Computed values

r2SCAN on HSE06 geometries predicts that substitutional silver in cubic C (space group Fd-3m, no. 227) (charge 0, spin 3/2, about Td symmetry, nucleus: C with 4 C at 1.52 to 1.55 Å, 3.93 Å from the atom with the most spin, mean of 12 alike) (remark: in a test radical the isotropic part was over 25% off the all-electron value) has a ¹³C Fermi contact term a of 12.7 MHz and a b(¹³C) (where A∥ = a + 2b) of 1.53 MHz.

r2SCAN on HSE06 geometries gives iridium substituting for silicon in 4H-SiC (space group P6<sub>3</sub>mc, no. 186) (4H polytype, charge -2, spin 3/2, on the hexagonal site of Si, about C3v symmetry, nucleus: C with 4 Si at 1.88 to 1.90 Å, 4.77 Å from the atom with the most spin, mean of 3 alike) (remark: in a test radical the isotropic part was over 25% off the all-electron value) a ¹³C Fermi contact term a of 7.31 MHz and a b(¹³C) (where A∥ = a + 2b) of 0.75 MHz.